Computed values

Task: estimate the r2SCAN meta-GGA result for Mn4GaSiC2 (space group P-6m2, No. 187).
Answer: L* value 79, a* value 0.00, CIELAB b* 6 and CIELAB chroma 6

Task: estimate the r2SCAN meta-GGA result for Ag3OF2 (space group C2/m, No. 12).
Answer: magnetic moment per atom 0.00 μB per atom

Task: estimate the r2SCAN meta-GGA result for Sc2Cu2In (space group P42/mnm).
Answer: Vzz(Cu) -2.71 ×10²¹ V/m², ηQ(Cu) 0.03, absolute value of eQV_zz/h at the copper nucleus 14.4 MHz, highest pure quadrupole resonance frequency of copper 7.20 MHz, Vzz(In) 11.0 ×10²¹ V/m² and ηQ(In) 0.00

Q: What does r2SCAN shifted to the HSE06 gap give for NaPt2Se3 (space group P6_3mc, No. 186)?
A: The static refractive index n(0) is 3.23, the high-frequency dielectric constant ε∞ is 10.5, the refractive index n (λ = 589 nm) is 3.81, the birefringence in the long-wavelength limit is 0.739, the birefringence at 589 nm is 1.648 and the energy at which direct absorption first reaches 1 per micrometre is 1.80 eV.

Q: What does r2SCAN meta-GGA give for La2Pd3Al4Sn (space group P-4m2)?
A: The real part of the dielectric constant at a wavelength of 633 nm is -0.15 and the ε″(633 nm) is 19.

Task: estimate the HSE06 hybrid DFT result for Mg2ScWO6 (space group P1, No. 1).
Answer: largest unsigned sphere-projected magnetic moment among tungsten sites 0.40 Bohr magnetons

Task: estimate the r2SCAN meta-GGA result for Ta2NbMn9 (space group P1, No. 1).
Answer: partial DOS of Ta 5d states at EF per eV and Ta atom 0.75, partial DOS of Nb 4d states at EF per eV and Nb atom 0.84 and partial DOS of Mn 3d states at EF per eV and Mn atom 0.64

Task: estimate the GW (G0W0 from r2SCAN) result for Cd2GeSiP4 (space group I-4, No. 82).
Answer: computed lowest direct bandgap 2.20 eV, quasiparticle residue at the top of the valence band 0.77, quasiparticle residue at the bottom of the conduction band 0.78, computed Eg^SOC 2.15 eV and computed smallest same-k valence-to-conduction gap with SOC 2.20 eV

Task: estimate the r2SCAN meta-GGA result for VPd6Zn (space group P4/mmm, No. 123).
Answer: bare plasma frequency ωpl 3.23 eV, Fermi velocity vF (rms) 3.11 ×10⁵ m/s, interconnect figure of merit ρλ 16.5 ×10⁻¹⁶ Ω m², lowest Drude plasma frequency 2.16 eV, Drude plasma energy (maximum over directions) 3.65 eV and ρλ product along the best axis 13.7 ×10⁻¹⁶ Ω m²

Task: estimate the r2SCAN+rVV10 shifted to the HSE06 gap result for C34H20F4O2 (space group P-1, No. 2).
Answer: computed energy difference ΔE (absorption onset minus band gap) 0.01 eV, energy at which direct absorption first reaches 10 per micrometre 1.59 eV and η_max of an ideal 0.5 μm thick solar cell (direct transitions only) 29.0 %

Task: estimate the r2SCAN meta-GGA result for Pr2CuO4 (space group Cmce, No. 64).
Answer: total magnetic moment μ_tot excluding 4f electrons 0.00 μB per formula unit

Q: What does r2SCAN meta-GGA give for La2Pt2O5 (space group P4_2/m, No. 84)?
A: The in-plane electron effective mass m*ab is 1.7 m_e and the electron m* (∥ c) is 0.88 m_e.

Q: What does r2SCAN meta-GGA give for NiPt4Cu4 (space group I4/mmm, No. 139)?
A: The cell volume per atom is 13.2 A^3/atom.

Task: estimate the HSE06 hybrid DFT result for KSrZnF6 (space group Imma, No. 74).
Answer: largest unsigned sphere-projected magnetic moment among zinc sites 0.30 Bohr magnetons and largest unsigned sphere-projected magnetic moment among fluorine sites 0.17 Bohr magnetons

Task: estimate the r2SCAN+rVV10 result for Rb2KAgO (space group P4/mmm).
Answer: E(VB) − E(VB−1) 0.00 eV

Q: What does r2SCAN+rVV10 give for LiMgGa2Br5 (space group Cmc2_1, No. 36)?
A: The me* along a is 0.48 m_e, the electron m* (∥ c) is 0.52 m_e and the b-axis electron effective mass is 5.0 m_e.